DFT results

At the r²SCAN+rVV10 level, one H2O molecule in vitreous Hf$_{2}$Si$_{2}$O$_{5}$N$_{2}$ (solute at rest in its lowest-energy site in one amorphous cell, centred 2.21 Å from the nearest atom of the solute-free host, minimum solute–host separation r(H–O) = 1.48 Å) (remark: a learned potential made the glass; for the intact gas, which may also react with the glass) shows a guest harm. vib. freq. (highest, glass fixed) of 3030 cm^-1, a 2nd highest harmonic vibrational wavenumber of the guest in the rigid glass of 2850 cm^-1, an ω$_{harm}$ of the guest (3rd highest mode, fixed host) of 1590 cm^-1, an ω$_{harm}$ of the guest (4th highest mode, fixed host) of 1000 cm^-1, an ω$_{harm}$ of the guest (5th highest mode, fixed host) of 820 cm^-1 and an ω$_{harm}$ of the guest (6th highest mode, fixed host) of 680 cm^-1.